Within HSE06, NaAl22As13Te14 (F-43m) is found to have a calculated E_g of 1.9 eV. Within r2SCAN, tetragonal Fe3O2F4 (No. 136) is found to have a calculated E_g of 0.0 eV. Fe2GeO5 (Pnnm) was studied in HSE06, where its calculated E_g equals 3.0 eV. triclinic Sc(AsF6)F2 (No. 2) was studied in HSE06+D3, where its calculated E_g equals 8.0 eV. tetragonal CaSO4 (anhydrous calcium sulfate) (No. 82) was studied in r2SCAN, where its calculated E_g equals 5.8 eV. orthorhombic Zn2Al2PN5 (No. 33) was studied in r2SCAN+rVV10, where its calculated E_g equals 3.8 eV. Within r2SCAN+rVV10, monoclinic gold indium molybdenum sulfide (AuInMoS4) (No. 3) is found to have a calculated E_g of 1.6 eV. triclinic RbSc3In3(NO2)F20 (No. 2) was studied in r2SCAN, where its calculated E_g equals 4.1 eV. Within r2SCAN, rhombohedral scandium indium oxide (ScIn3O3) (No. 148) is found to have a calculated E_g of 0.0 eV. Within r2SCAN+rVV10, trigonal PtVSbS6 (No. 149) is found to have a calculated E_g of 0.3 eV. Within HSE06, orthorhombic SnWO4 (tin(II) tungstate) (No. 52) is found to have a calculated E_g of 2.4 eV. In the lab, SnWO4 (Pnna) shows a band gap of 1.7 eV (α, approximate). orthorhombic LiZn2CoMn2O8 (No. 19) was studied in r2SCAN+U, where its calculated E_g equals 2.2 eV. K3Ag5F16 (P422) was studied in HSE06, where its calculated E_g equals 1.8 eV. Within r2SCAN, orthorhombic strontium magnesium oxide (SrMg2O3) (No. 63) is found to have a calculated E_g of 4.2 eV. orthorhombic BaIn2Te2Se2 (No. 66) was studied in r2SCAN+rVV10, where its calculated E_g equals 1.8 eV. Within r2SCAN+rVV10, orthorhombic SeO2 (selenious anhydride) (No. 64) is found to have a calculated E_g of 4.1 eV.